Q: What does r2SCAN+rVV10 give for vacancy-ordered double perovskite Cs2TeCl6?
A: The electrons per atom (filled shells, Cs 5p) is 6.0, the band centre from the valence band top (filled shells, Cs 5p) is -6.68 eV, the electrons per atom (filled shells, Te 5s) is 2.0, the band centre from the valence band top (filled shells, Te 5s) is -10.50 eV, the electrons per atom (filled shells, Te 5p) is 2.6 and the electrons per atom (filled shells, Cl 3p) is 5.5.